* SiO2 on the polar faces of GaN, Ga atom (bonded to 3 O at 1.77 to 1.95 Å and 1 N at 1.95 Å; 2.4 Å from the defect's centre; 1.2 Å into the amorphous SiO2 from the interface at the N face (000-1) of GaN) at interstitial H (charge +1; 3.4 Å into the amorphous SiO2 from the interface at the N face (000-1) of GaN) in a stack: HSE (remark: one small model of the interface) ground-state intrinsic atomic orbital (IAO) charge on the gallium atom 1.11 e
* amorphous Al2O3/amorphous In3GaZn2O8 heterostructure, Ga atom (bonded to 5 O at 1.84 to 2.11 Å; 3.0 Å from the defect's centre; at the interface) at an O vacancy with added N (charge +3; spin moment 2 μB; 1.1 Å into the amorphous In3GaZn2O8 from the interface) in a stack: HSE (remark: one small model of the interface; includes a wider rearrangement of the stack; atoms move off their sites) ground-state intrinsic atomic orbital (IAO) charge on the gallium atom 1.10 e
* amorphous Al2O3 on amorphous InGaZn4O7, Ga atom (bonded to 3 O at 1.87 to 1.91 Å and 1 N at 1.90 Å; bonded to the added N; 2.6 Å into the amorphous InGaZn4O7 from the interface) at an O vacancy with added N (charge -1; 0.9 Å into the amorphous InGaZn4O7 from the interface) in a stack: HSE (remark: one small model of the interface) ground-state intrinsic atomic orbital (IAO) charge on the gallium atom 0.94 e